First-principles data

Task: estimate the DFT-PBE result for the neutral Ni(i) defect in Cs2Ni3Se4 (cesium nickel selenide) in Fmmm, orthorhombic (36-atom simulation cell) (remark: doubtful: the moment doesn't fit the electron count, so bands are partly filled on this k-mesh).
Answer: total magnetic moment per cell 1.141 μ_B and largest local spin magnetic moment μ_spin 0.339 μ_B

Q: What does HSE06@PBE give for Ca2NI (11-20) in R-3m, rhombohedral (d_slab = 5.6 Å)?
A: The valence band maximum below the vacuum level is 3.8 eV.

Q: What does DFT (LDA) give for TiVGe2Si2 (100) in C2, monoclinic (d_slab = 6.2 Å)?
A: The N(E) within ~0.2 eV of EF is 0.690 states/eV per atom.

Task: estimate the AM05 result for CrCTe (100) in Pmn21, orthorhombic (d_slab = 5.1 Å).
Answer: N(E) within ~0.2 eV of EF 0.388 states/eV per atom, degree of spin polarisation around EF 63.68 % and largest local spin magnetic moment μ_spin 2.356 μ_B

Q: What does DFT-PBEsol give for PtPdGeSi (100) in Pmn21, orthorhombic (d_slab = 8.9 Å)?
A: The surface energy γ is 1.5 J/m².

Task: estimate the DFT-PBEsol result for the neutral V(Rh) defect (site 2 of 2) in Rh in P63/mmc, hexagonal (36-atom host supercell, chemical potentials taken from the elemental phases).
Answer: ΔEf 2.1 eV

Task: estimate the DFT-r2SCAN result for intermetallic PtCu5 (100) in C2/m, monoclinic (d_slab = 15.7 Å).
Answer: average nearest-neighbor distance 2.500 angstrom, distance between the top and bottom atomic planes of the slab 13.84 angstrom and shortest interatomic distance 2.436 angstrom

Task: estimate the HSE06@PBE result for zinc blende CdTe (110) (d_slab = 13.8 Å).
Answer: calculated energy band gap 1.9 eV
As measured, bulk CdTe (F-43m) has a band gap of 1.45 eV (298 K).

Task: estimate the HSE06@PBE result for ordered Mg0.75Zn0.25O (010) in C2/m, monoclinic (d_slab = 7.5 Å).
Answer: calculated direct band gap 3.035 eV

Q: What does DFT-PBEsol give for In3GaTe2Se2 (100) in C2, monoclinic (d_slab = 8.1 Å) (remark: doubtful: the cells may differ in a second way, such as a distortion that only some of them made, so their differences needn't come from the stated change)?
A: The CBM depth below vacuum is 4.5 eV.

Task: estimate the DFT-PBE result for In2AlP2Sb (010) in Imm2, orthorhombic (d_slab = 4.2 Å).
Answer: CBM depth below vacuum 3.6 eV

Q: What does DFT (LDA) give for the (001) surface of Ta2O5 in C2/m (13.8 Å film)?
A: The average nearest-neighbor distance is 1.894 angstrom, the distance between the top and bottom atomic planes of the slab is 12.44 angstrom and the shortest interatomic distance is 1.845 angstrom.

Q: What does vdW-DF-cx give for CrTiHfN3 (chromium titanium hafnium nitride) in Imm2, orthorhombic?
A: The N(E) within ~0.2 eV of EF is 0.363 states/eV per atom, the degree of spin polarisation around EF is -19.88 % and the largest local spin magnetic moment μ_spin is 2.298 μ_B.

Task: estimate the DFT-r2SCAN result for the Zr(Ti) defect in Ti2CoNiSi8 (titanium cobalt nickel silicide) in Cmmm, orthorhombic (1 in every 4 substituted).
Answer: N(E) within ~0.4 eV of EF 0.341 states/eV per atom

Q: What does SCAN give for Si-I?
A: The calculated largest gap near EF is 0.864 eV and the calculated energy gap between occupied and unoccupied states is 0.864 eV.
In the lab, Si (Fd-3m) shows a band gap of 1.11 eV (cubic).

Q: What does revPBE give for BaFe2P2 (barium iron phosphide) in I4/mmm, tetragonal (remark: doubtful: it includes the strain energy of another functional's geometry)?
A: The ΔEf is -0.7 eV per atom.